crystal	space group	case	theory	remark	result
triclinic Cu₄NiSi₂S₇	No. 1	Cu-site Ag (AgCu) (site 2 of 2), 1-in-8 replacement	PBEsol	-	density of states within about 0.4 eV of the Fermi energy 0.453 states/eV per atom; DOS spin polarization near EF -16.06 %; cell spin magnetic moment 2.542 μB; largest local spin magnetic moment μ_spin 0.691 μB
orthorhombic Ti₅Te	No. 65	-	r2SCAN+rVV10	-	density of states within about 0.4 eV of the Fermi energy 1.138 states/eV per atom
tetragonal Sc₂HfIn	No. 123	-	PET-OMat-S (machine-learned potential)	-	elastic constant C44 66.66 GPa; ν_VRH 0.258; longitudinal sound velocity vl (polycrystalline) 4.259 km s⁻¹; polycrystalline shear wave velocity 2.433 km s⁻¹; Debye characteristic temperature from elastic data 283.2 K
Sr5Ge3	I4/mcm	La substituting for Sr (4-fold site), 10% La	r²SCAN	doubtful: the average over energy may be far from the value at the Fermi level itself, and can even change the other way	density of states within about 0.4 eV of the Fermi energy 0.330 states/eV per atom
GaAl3PSb3	R3m	-	PBEsol	-	E_f -0.14 eV atom⁻¹
rhombohedral PtBi₂Se	No. 166	(112̄0) facet, thickness t = 5.9 Å	TM	-	work function 4.41 eV
tetragonal LaAl₃Si	No. 107	neutral Al antisite on the Si site (AlSi), simulation box of 25 atoms	v2-sregTM	-	density of states within about 0.4 eV of the Fermi energy 0.444 states/eV per atom
Sc6PtSe2	P-62m	-	MS0	-	volume per atom 20.4 A^3/atom